First-principles data

| crystal | symmetry | functional | remark | energy of mixing from HgGeSe and HgSiSe in the Pmn21 structure [meV/atom] |
|---|---|---|---|---|
| Hg4SiGe3Se4 | Cm | HSE06 | doubtful: it includes the strain energy of another functional's geometry | 7.871 |